Calculated properties

| crystal | symmetry | method | V/N [Å^3/atom] |
|---|---|---|---|
| Al4CdSb4Se | #160 | DFT (r2SCAN) | 29 |